First-principles data

1. Ca4La2As3O2 (#139): HSE06 near-Fermi-level density of states (DOS, window half-width ≈ 0.4 eV) 0.204 states/eV per atom